First-principles data

formula & system & functional & remark & result \\
\hline
amorphous-phase Zr2Al2O7 & reaction Zr-O + NH3 → Zr-NH2 + H-O of one molecule with one Zr-O bond, at one 2.17 Å bond picked as typical, with the attacked Zr bonded to 7 O, and the leaving O to 1 Al and 2 Zr at angles of 97° and 107° to the bond, in the product & r²SCAN+rVV10 & a learned potential made the glass; other bonds change too; the attacked bond doesn't fully break & Bader charge of the attacked Zr 2.66 e; Bader charge of the leaving O -1.40 e; Bader charge of the molecule's N -1.43 e; Bader charge of the transferred H 0.64 e \\
amorphous ZrO2 & reaction Zr-O + CH3OH → Zr-OCH3 + H-O of one molecule with one Zr-O bond, at one 2.38 Å bond picked as typical, with the attacked Zr bonded to 6 O, and the leaving O to 4 Zr at angles of 86°, 92° and 92° to the bond, before the molecule comes & r²SCAN+rVV10 & a learned potential made the glass & Bader charge of the attacked Zr 2.60 e; Bader charge of the leaving O -1.36 e \\